crystal, symmetry, functional, DOS within ~0.4 eV of EF [states/eV per atom]
Ag4SnSb, P4mm, LDA, 0.316
Sb2Ga3BP6, Pmm2, r2SCAN, 0.127